DFT results

compound  space group  method  result
EuMnOTe2  C2/m  r2SCAN  ⟨V_Bader⟩(Eu) 18.5 Å³; ⟨V_Bader⟩(Mn) 11.7 Å³; ⟨V_Bader⟩(O) 13.5 Å³; ⟨V_Bader⟩(Te) 34.3 Å³
HfNiPd  I4mm, #107  r2SCAN  ⟨V_Bader⟩(Hf) 12.9 Å³; ⟨V_Bader⟩(Ni) 14.6 Å³; ⟨V_Bader⟩(Pd) 18.7 Å³
Cs5TlPb8  R-3m, #166  r2SCAN  ⟨V_Bader⟩(Cs) 43.6 Å³; ⟨V_Bader⟩(Tl) 34.5 Å³; ⟨V_Bader⟩(Pb) 47.0 Å³
C20H22Cl2CuN2O2  P-1, #2  r2SCAN+rVV10  ⟨V_Bader⟩(N) 12.8 Å³; ⟨V_Bader⟩(H) 6.4 Å³; ⟨V_Bader⟩(Cu) 11.7 Å³; ⟨V_Bader⟩(C) 9.5 Å³; ⟨V_Bader⟩(O) 15.0 Å³; ⟨V_Bader⟩(Cl) 28.0 Å³
caesium arsenate  Pnma, #62  r2SCAN  ⟨V_Bader⟩(Cs) 35.1 Å³; ⟨V_Bader⟩(As) 8.0 Å³; ⟨V_Bader⟩(O) 18.1 Å³
MgIn12Ga7  R-3, #148  r2SCAN  ⟨V_Bader⟩(Mg) 7.0 Å³; ⟨V_Bader⟩(In) 25.9 Å³; ⟨V_Bader⟩(Ga) 21.6 Å³
V4Co5  I4/mmm, #139  r2SCAN  ⟨V_Bader⟩(V) 10.6 Å³; ⟨V_Bader⟩(Co) 12.4 Å³
Ca3La2Rh2  C2/m, #12  r2SCAN  ⟨V_Bader⟩(Ca) 20.9 Å³; ⟨V_Bader⟩(La) 34.5 Å³; ⟨V_Bader⟩(Rh) 40.6 Å³